DFT results

With rev-vdW-DF2, we obtain for CH3CH(CH3)OH* → CH3CH(CH3)O* + H* on Ru(0001) with 1.3 2,4-dimethylpentadienyl ligands per nm² preadsorbed (1.59 nm² cell, dmpd: 2,4-dimethylpentadienyl) (remark: this method missed its lab check on clean surfaces' barriers; any barrier to entering the layer is left out) an energy of the transition state relative to the gas-phase reactant of -0.19 eV. Calculations on the reaction MoCp2Cl2* → MoCpCl2* + (Cp)* on Mo(110) precovered with 3.4 C2H5 per nm² (1.75 nm² cell) with optB88-vdW//rev-vdW-DF2 (remark: the same calculation in rev-vdW-DF2 missed its lab check on clean surfaces' barriers; any barrier to entering the layer is left out; only an estimate, as no saddle converged) yield an energy of the transition state relative to the gas-phase reactant of -1.59 eV.